DFT results

Within PET-OMat-S (machine-learned potential), the (10-10) face of Mg2PdGa3 (space group P63/mmc) (slab thickness = 9.0 Å) is found to have a specific surface energy of 0.54 J m-2. Within DFT-PBEsol, the (110) face of ordered Rb0.5K0.5Br0.5I0.5 (space group P4/mmm) (slab thickness = 3.5 Å) is found to have an electron affinity χ of 1.59 eV. The (100) surface of BaPd2InAl (space group P4/nmm) (4.6 Å film) was studied in r2SCAN+rVV10, where its workfunction equals 2.26 eV. Within HSE12, the (10-10) face of Mg3Y3AuCu2 (space group P-62m) (slab thickness = 6.4 Å) is found to have a workfunction of 2.88 eV. Cd_{Fe} in strontium iron niobate (space group Fm-3m) (on 1 of 4 sublattice sites) was studied in DFT-r2SCAN, where its density of states within about 0.4 eV of the Fermi energy equals 0.134 states/eV per atom, its spin polarization near the Fermi level equals 60.85 %, its net spin magnetic moment per cell equals 14.35 μB and its largest atomic spin magnetic moment equals 4.010 μB. W_{Zn} in wurtzstannite copper zinc germanium sulfide (on 1 of 4 sublattice sites) was studied in DFT-HSE06, where its lattice parameter a equals 7.430 Å, its lattice parameter b equals 6.662 Å, its c equals 6.242 Å, its average bond length at the dopant site (4 nearest neighbors) equals 2.267 Å and its change in average atomic volume equals 1.964 %. The (010) face of VAu (space group P21/m) (slab thickness = 5.5 Å) was studied in DFT-HSE06, where its density of states within about 0.2 eV of the Fermi energy equals 0.542 states/eV per atom. Cu4CoSnSiS7 (space group P1) was studied in DFT-r2SCAN (remark: not the ground state), where its polycrystalline longitudinal sound velocity equals 5.418 km s⁻¹, its transverse wave speed cT in a polycrystalline solid equals 2.821 km s⁻¹ and its θD from the mean sound velocity equals 355.2 K. Within MS0, Pb_{Mg} (next to 4 Hf and 8 In) in Mg3HfIn4 (space group C2/m) (on 1 of 12 sublattice sites) is found to have a density of states within about 0.4 eV of the Fermi energy of 0.455 states/eV per atom. Within r2SCAN+SOC, Zr_{Bi}⁰ in Zr6GaBi2 (space group P-62m) (simulation box of 27 atoms) is found to have a density of states within about 0.4 eV of the Fermi energy of 0.660 states/eV per atom. Within DFT-PBEsol, the (11-20) face of ordered In0.25Al0.75P0.75Sb0.25 (space group R3m) (slab thickness = 10.1 Å) is found to have a specific surface energy of 0.70 J m-2. Mg_{Pt}⁰ in MgPtAs (space group F-43m) (48-atom host supercell, chemical potentials taken from the elemental phases) was studied in PET-OMAD-S (machine-learned potential), where its defect formation energy equals 1.16 eV. Within DFT-HSE06, Sb_{Al}⁰ (next to 4 P) in ordered In0.6Al0.4P0.6Sb0.4 (space group Cm) (30-atom host supercell, chemical potentials taken from the elemental phases) (remark: doubtful: it includes the strain energy of another functional's geometry) is found to have a defect formation energy of 1.87 eV. Within DFT-r2SCAN, Ni_{Pd} in Ti2PdIn (space group P4/mmm) (on 1 of 8 sublattice sites) is found to have a density of states within about 0.4 eV of the Fermi energy of 1.116 states/eV per atom. Sn3GeSi2 (space group I-4m2) was studied in DFT-r2SCAN, where its cell volume per atom equals 27.7 Å³ per atom. Within SCAN+rVV10, Al_{B} (6-fold site) in Ru2B3 (space group P63/mmc) (on 1 of 24 sublattice sites) (remark: doubtful: it includes the strain energy of another functional's geometry) is found to have a substitutional energy of 1.40 eV. The (110) surface of BeSiSb2 (space group I-42d) (8.2 Å film) was studied in TASK, where its ionization potential equals 4.84 eV. Within BEEF-vdW, ScZr2Au6 (space group C2/m) is found to have a density of states within about 0.4 eV of the Fermi energy of 0.483 states/eV per atom. Within DFT (LDA), Al substituting for In (site 3 of 3) in Sc3In5 (space group Cmmm) (1 in 20) is found to have a density of states within about 0.4 eV of the Fermi energy of 0.653 states/eV per atom. The (001) face of La2Pd2Au3 (space group C2/m) (slab thickness = 13.4 Å) was studied in SOGGA, where its specific surface energy equals 1.40 J m-2. LaY2In3Se6 (space group C2/m) was studied in DFT-r2SCAN, where its average distance from Y to its 6 nearest neighbors equals 2.888 Å and its average distance from La to its 6 nearest neighbors equals 3.005 Å. Ga_{Sn} (next to 2 S and 4 Se) in ordered Sn0.75Ge0.25S0.75Se1.25 (space group Pm) (on 1 of 6 sublattice sites) was studied in r2SCAN+D3(BJ), where its change in average atomic volume equals 0.700 %. Within DFT (LDA), Zn6TeS5 (space group P31m) (remark: doubtful: it includes the strain energy of another functional's geometry) is found to have a ΔHf of -0.73 eV/atom. FeB-type titanium monoboride was studied in r2SCAN-L, where its density of states within about 0.4 eV of the Fermi energy equals 0.527 states/eV per atom. Ta2NbB6 (space group P-31m) was studied in PBEsol+DMFT, where its largest long-lived d-shell local moment in the paramagnetic state equals 0.073 μB and its max. d-shell μ_inst equals 1.676 μB. Within r2SCAN+SOC, ordered Cs1.5Rb0.5TeCl4Br2 (space group P-4m2) is found to have an E_mix (ref. Cs2TeCl4Br2 and Rb2TeCl4Br2, both I4/mmm) of 0.818 meV per atom. In3Ga2Sn2 (space group C2/m) was studied in vdW-DF-C09 (remark: doubtful: it includes the strain energy of another functional's geometry), where its ΔHf equals 0.01 eV/atom. Ge2C (space group I-4m2) was studied in DFT-r2SCAN (remark: doubtful: the average over energy may be far from the value at the Fermi level itself, and can even change the other way), where its density of states within about 0.4 eV of the Fermi energy equals 0.058 states/eV per atom. Within DFT (LDA), Ti_{Zr} in ZrPdGe (space group Pnma) (25% Ti substitution) is found to have a theoretical HOMO-LUMO energy gap ΔEHL of 0.000 eV. Within DFT-HSE06, the (10-10) face of CaNi2 (space group P63/mmc) (slab thickness = 4.3 Å) (remark: doubtful: it includes the strain energy of another functional's geometry) is found to have a specific surface energy of 0.50 J m-2. Within PET-MAD-S 1.6 (machine-learned potential), Ba2LaAu (space group P4mm) is found to have a ΔHf of -0.36 eV/atom. Within DFT-HSE06, v_{F}⁰ in PdAg2F6 (space group P-31m) (simulation box of 27 atoms) is found to have a theoretical maximum gap around the Fermi energy of 1.690 eV, a theoretical HOMO-LUMO energy gap ΔEHL of 1.690 eV, a net spin magnetic moment per cell of 1 μB and a largest atomic spin magnetic moment of 0.643 μB.